Calculated properties

crystal & symmetry & system & functional & DOS near E$_F$ (about ±0.2 eV) [states/eV per atom] \\
\hline
CoPtSi$_4$(11$\bar{2}$0) slab & No. 166 & 5.8 Å film & r2SCAN+rVV10 & 0.414 \\